GGA-PBEsol gives the (110) surface of MoCu (P4/mmm) (3.6 Å film) a γ_surf of 2.22 J m-2. HSE06 predicts that tetragonal Fe₈Sn(0 0 1) (I4/mmm, #139) (5.3 Å thick film) (remark: doubtful: it includes the strain energy of another functional's geometry) has a γ_surf of 0.30 J m-2. MS1 predicts that hexagonal YNbN₂(112̄0) (P6₃/mmc, #194) (7.9 Å thick film) (remark: doubtful: it includes the strain energy of another functional's geometry) has a γ_surf of 2.30 J m-2. MS-PBEl gives the (100) surface of Cu3Al5 (C2/m) (9.2 Å film) (remark: doubtful: it includes the strain energy of another functional's geometry) a γ_surf of 1.09 J m-2. PBEsol+D3(BJ) gives tetragonal Cu₄As(1 1 0) (I4/m, #87) (12.3 Å thick film) (remark: doubtful: it includes the strain energy of another functional's geometry) a γ_surf of 2.74 J m-2. PET-OMAD-S (machine-learned potential) predicts that the (010) surface of La2AlSi (Amm2) (9.0 Å film) has a γ_surf of 0.88 J m-2. HSE06 gives the (001) surface of Ta5Nb6Pd (Immm) (13.7 Å film) (remark: doubtful: it includes the strain energy of another functional's geometry) a γ_surf of 2.76 J m-2. PET-OMat-S (machine-learned potential) predicts that cubic Ti₂Rh₆B(1 1 1) (Fm3̄m, #225) (18.0 Å thick film) has a γ_surf of 2.08 J m-2. r2SCAN+D3(BJ) gives orthorhombic TiPdSi(1 1 0) (Pnma, #62) (8.0 Å thick film) (remark: doubtful: it includes the strain energy of another functional's geometry) a γ_surf of 2.65 J m-2. HSE06 predicts that the (010) surface of Ta5Pt (Cmmm) (13.5 Å film) (remark: doubtful: it includes the strain energy of another functional's geometry) has a γ_surf of 3.18 J m-2. HSE06 gives hexagonal La₂Cu₃Ga₆(101̄0) (P6̄2m, #189) (13.1 Å thick film) (remark: doubtful: it includes the strain energy of another functional's geometry) a γ_surf of 1.13 J m-2. LDA gives a (1 1 0)-oriented surface of tetragonal CdCN₂ (cadmium cyanamide) (I4̄2d, #122) (13.8 Å thick film) (remark: doubtful: it includes the strain energy of another functional's geometry) a γ_surf of 0.33 J m-2. GGA-PBEsol predicts that trigonal HfZrCTe(112̄0) (P3̄m1, #164) (3.5 Å thick film) has a γ_surf of 1.45 J m-2. HISS+SOC gives the (100) surface of RbIO3 (Pmn21) (12.6 Å film) (remark: doubtful: it includes the strain energy of another functional's geometry) a γ_surf of 0.19 J m-2. SevenNet-l3i5 (machine-learned potential) predicts that the (11-20) surface of LaY4Al2 (R-3m) (8.0 Å film) has a γ_surf of 0.68 J m-2. GGA-PBEsol predicts that a (0 1 0)-oriented surface of orthorhombic LiTaO₃ (lithium tantalate) (Cmcm, #63) (7.5 Å thick film) has a γ_surf of 3.13 J m-2.